We ran transition-state theory with Eckart tunneling on PBE0-D3(BJ)//ωB97X-D3(BJ) on the gas-phase reaction C6H5NH2 + SiCl(OSiH3)3 → HCl + Si(OSiH3)3(NHC6H5) (second reactant: a molecular model of a chloride; surface modeled: silica) (remark: not checked against measurements) and found that its log₁₀ of the rate coefficient in cm³ molecule⁻¹ s⁻¹ at 100 °C in the high-pressure limit is -23.3, its log₁₀ of the rate coefficient in cm³ molecule⁻¹ s⁻¹ at 200 °C in the high-pressure limit is -22.0, its log₁₀ of the rate coefficient in cm³ molecule⁻¹ s⁻¹ at 300 °C in the high-pressure limit is -21.1 and its log₁₀ of the rate coefficient in cm³ molecule⁻¹ s⁻¹ at 400 °C in the high-pressure limit is -20.5.

When an O atom (bonded to 3 In and 1 Zn; 2.89 Å from the defect) at an O vacancy with one H 3.1 Å away (charge -1; as H on metal; the missing O was bonded to 3 In; the metals nearest to the vacant site are In at 1.5 Å, In at 2.1 Å, In at 2.4 Å, Zn at 2.4 Å and In at 3.6 Å) in amorphous In-Zn oxide (In:Zn = 2:1) is calculated with DFT-r2SCAN (remark: such values missed their lab check; a learned potential made the glass; it may ionize in a larger cell; metals trap two of the electrons, and in HSE06 such forms are almost never as stable as charge +1; includes a lasting rearrangement of the glass), the NQCC C_Q for ¹⁷O is 2.86 MHz and the asymmetry parameter η of the electric field gradient tensor is 0.36.

When GaP (F-43m) with Se on 6.25% of the P sites (1.5×10²¹ cm⁻³) (periodic array of neutral dopants, at the undoped r2SCAN lattice, no spin-orbit coupling) is calculated with HSE06 on r2SCAN geometries (remark: not checked against measurements), the number of free electrons per dopant atom is 1 and the theoretical energy gap of the pure host crystal is 2.263 eV.

When tetragonal NbAl3 (niobium trialuminide) (I4/mmm, no. 139) (D022 structure, in tension along [100], other stresses relaxed) is calculated with DFT-r2SCAN, the transverse strain perpendicular to the loading direction and to [010] at 1% tensile strain is -0.1 %, the transverse strain perpendicular to the loading direction and to [010] at 2.5% tensile strain is -0.2 %, the transverse strain perpendicular to the loading direction and to [010] at 5% tensile strain is -0.4 %, the transverse strain perpendicular to the loading direction and to [010] at 7.5% tensile strain is -0.5 %, the transverse strain perpendicular to the loading direction and to [010] at 10% tensile strain is -0.5 % and the transverse strain perpendicular to the loading direction and to [010] at 12.5% tensile strain is -0.4 %.

We ran DFT-HSE06 on substitutional gold complexed with an interstitial vanadium atom in Si (elemental silicon) (charge -1, spin 3/2, about C3v symmetry, nucleus: Au with 4 Si at 2.31 to 2.46 Å and 1 V at 2.61 Å, part of the defect, 2.61 Å from the atom with the most spin) (remark: transition-metal guests' couplings missed their lab check; sensitive to the k-mesh) and found that its ¹⁹⁷Au hyperfine A-tensor eigenvalue closest to zero is 13.2 MHz, its principal component of the ¹⁹⁷Au HFC tensor with the middle absolute value is 13.2 MHz, its A(¹⁹⁷Au) principal value (largest in magnitude) is 17.4 MHz and its core-polarization contribution to the isotropic ¹⁹⁷Au hyperfine coupling is -2.17 MHz.

When gaseous Se(NH2)(NHtBu) (name: amido(tert-butylamido)selenium) is calculated with G0W0@ωB97X-D3(BJ)//ωB97X-D3(BJ), the binding energy of occupied level 1, counted from the highest, with levels of like energy grouped is 8.5 eV, the binding energy of occupied level 2, counted from the highest, with levels of like energy grouped is 9.1 eV, the binding energy of occupied level 3, counted from the highest, with levels of like energy grouped is 10.2 eV, the binding energy of occupied level 4, counted from the highest, with levels of like energy grouped is 11.9 eV, the binding energy of occupied level 5, counted from the highest, with levels of like energy grouped is 12.2 eV and the binding energy of occupied level 6, counted from the highest, with levels of like energy grouped is 12.6 eV.

We ran DFT-r2SCAN on interstitial O at the core of the 90° Shockley partial dislocation with Si core atoms in cubic SiC (carborundum) (F-43m, no. 216) (Burgers vector 1/6⟨112⟩, line along ⟨110⟩, glide plane (111), core structure: glide set, with the double-period reconstruction, one defect per 12.3 Å of line) and found that its nearest-neighbour distance of O in the bulk, charge state 0 is 1.40 Å, its Löwdin atomic charge on O in the bulk (q = 0) is -0.58 e and its relaxation volume Ω_rel in the bulk for charge state 0 is 10.3 Å^3.

We ran DFT-HSE06 on the near-interfacial N_Si defect with H incorporated in Si3N4-on-Si(001) (2.1 Å into the Si from interface 1) (remark: one site in one model; shallow levels aren't counted; includes a wider rearrangement of the stack) and found that its thermodynamically stable charge state across the entire band gap of Si is 0.00 e.

When the formation of the neutral aqueous complex [AgBr(H2O)3] from [Ag(H2O)4]⁺ and Br⁻ with release of H2O is calculated with PBE0-D3(BJ)/SMD//B3LYP-D4 with 12 explicit outer waters (remark: the same calculation in ωB97M-V/SMD missed its lab check; the method's mean absolute error on like measurements is 3.3 log units), the log stability constant (log₁₀ K) at 25 °C is 4.2.

We ran r2SCAN on rescaled PBEsol geometries on a free-standing 1.4 nm thick (111) film of Ni (Fm-3m) (7 atomic layers) and found that its largest local magnetic moment on any atom is 0.81 μ_B, its minimum local magnetic moment (negative if antiparallel to the largest) is 0.73 μ_B and its summed site magnetic moments Σm_i per 7-atom cell is 5.42 μ_B.

We ran HSE06 on r2SCAN geometries on an In atom (bonded to 5 O; to 6 O without the defect; 2.62 Å from the defect) at an O vacancy holding one H (charge -1; as H on metal; the missing O was bonded to 3 In and 1 Ga; nearest metals Ga at 1.9 Å, In at 2.4 Å, In at 2.6 Å, In at 2.7 Å and In at 3.1 Å) in indium gallium oxide (amorphous, 1 In per 1 Ga) (remark: such values missed their lab check, which had only other elements; a learned potential made the glass; it may ionize in a larger cell; metals trap two of the electrons, and in HSE06 such forms are almost never as stable as charge +1; includes a lasting rearrangement of the glass) and found that its ¹¹⁵In nuclear quadrupole coupling constant (C_Q) is 234 MHz.

We ran ωB97M-V/SMD//B3LYP-D4 with 12 explicit outer waters plus a DLPNO-CCSD(T) correction found without them on the dissociation of aqueous [Sn(C2H3O2)(OH)3(H2O)2] into H⁺ and [Sn(C2H3O2)(OH)4(H2O)]⁻ (ligand, in any protonation state: acetate) (remark: the same calculation in ωB97M-V/SMD missed its lab check; the method's mean absolute error on like measurements is 1.9 log units) and found that its acid ionization constant (pK_a) at 25 °C is 5.0.